DFT results

The (11-2) surface of Ag2SiS3 [P21/c] was studied in DFT (r2SCAN), where its surface energy per unit area equals 0.33 J/m^2.
Within DFT (r2SCAN), the (11-20) surface of CaTa4O11 [P6322] is found to have a surface energy per unit area of 1.05 J/m^2.
Within DFT (r2SCAN), the (0001) LaZnPO surface [R-3m] is found to have a surface energy per unit area of 0.57 J/m^2.
Within DFT (r2SCAN), the (100) BaCdGa3 surface [I-4m2] is found to have a surface energy per unit area of 0.75 J/m^2.
The (130) surface of Hf3InO [Cmcm] was studied in DFT (r2SCAN), where its surface energy per unit area equals 1.56 J/m^2.
the (0001) Nd4N2Cl3 surface [P-3m1] was studied in r2SCAN+rVV10, where its surface energy per unit area equals 0.12 J/m^2.
the (210) ZrMo7 surface [P4/mmm] was studied in DFT (r2SCAN), where its surface energy per unit area equals 3.07 J/m^2.
Within DFT (r2SCAN), the (100) Ca2Au6Si surface [Fm-3m] is found to have a surface energy per unit area of 0.76 J/m^2.
Within DFT (r2SCAN), the (20-21) Ge3SiO8 surface [P3_221] is found to have a surface energy per unit area of 1.26 J/m^2.
Within DFT (PBEsol), the (112) RuBe4 surface [Cmcm] is found to have a surface energy per unit area of 2.48 J/m^2.
the (121) orthorhombic SrCeO3 surface was studied in DFT (r2SCAN), where its surface energy per unit area equals 0.93 J/m^2.
the (320) Mg2SeS surface [Pna2_1] was studied in DFT (r2SCAN), where its surface energy per unit area equals 0.57 J/m^2.
Within DFT (r2SCAN), the (411) surface of Fe5Al2B [I4/mcm] is found to have a surface energy per unit area of 1.79 J/m^2.
the (001) ScCoGa5 surface [P4/mmm] (non-spin-polarized) was studied in DFT (r2SCAN), where its surface energy per unit area equals 1.25 J/m^2.
the (21-31) Sm6OsO12 surface [R-3] was studied in DFT (r2SCAN), where its surface energy per unit area equals 0.95 J/m^2.
the (001) RbLa2Ti2TaO10 surface [P4mm] was studied in DFT (r2SCAN), where its surface energy per unit area equals 0.31 J/m^2.
the (011) orthorhombic Sr2Ge surface was studied in DFT (r2SCAN), where its surface energy per unit area equals 0.63 J/m^2.
Within DFT (r2SCAN), the (102) CuCrSnS4 surface [P4_122] is found to have a surface energy per unit area of 0.68 J/m^2.
the (11-20) hexagonal BiPO4 surface [P3_121] was studied in r2SCAN+rVV10, where its surface energy per unit area equals 0.79 J/m^2.
The (101) surface of ScZr2Ga2 [P4/mbm] was studied in DFT (r2SCAN), where its surface energy per unit area equals 1.90 J/m^2.
the (210) Cu6Zn2Ge surface [P-1] was studied in DFT (r2SCAN), where its surface energy per unit area equals 1.18 J/m^2.
Within DFT (r2SCAN), the (02-21) surface of Y3Ga3Al2SnO14 [P321] is found to have a surface energy per unit area of 1.37 J/m^2.
Within DFT (r2SCAN), the (100) Be2Sn2As3P surface [C2] is found to have a surface energy per unit area of 0.92 J/m^2.
the (201) As2Se3 surface [C2/m] was studied in r2SCAN+rVV10, where its surface energy per unit area equals 0.22 J/m^2.